DFT results

## Pt2CdBi in P-6m2, hexagonal
DFT-PBEsol results
λ⟨ω²⟩: 38 meV²
electron-phonon-coupling-weighted log-average phonon energy: 8.3 meV

## SrCoSn3 in I4mm, tetragonal
DFT-PBEsol results
λ⟨ω²⟩: 63 meV²
electron-phonon-coupling-weighted log-average phonon energy: 11.3 meV

## CaCuIn2 in Cmcm, orthorhombic
DFT-PBEsol results
λ⟨ω²⟩: 48 meV²
electron-phonon-coupling-weighted log-average phonon energy: 11.4 meV

## BaAl2Ge2 in I4/mmm, tetragonal
DFT-PBEsol results
λ⟨ω²⟩: 113 meV²
electron-phonon-coupling-weighted log-average phonon energy: 12.2 meV